Benchmark for Ca3Al2P4 (C2/c)

Density. Calculations give 2.47 g/cm³ with HSE06, 2.47 g/cm³ with r²SCAN and 2.49 g/cm³ with r2SCAN+rVV10. Measurements give 2.474 g/cm³ (monoclinic, 200 K, calculated from X-ray cell).